DFT results

MgC12 (magnesium carbide), 2D form | DFT-PBE | average DOS within approximately ±0.2 eV of the Fermi level: 0.069 states/eV per atom
RuCoSi2 in P21, -3% biaxial strain in the (001) plane | DFT-PBEsol (remark: doubtful: the average over energy may be far from the value at the Fermi level itself, and can even change the other way) | average DOS within approximately ±0.2 eV of the Fermi level: 0.711 states/eV per atom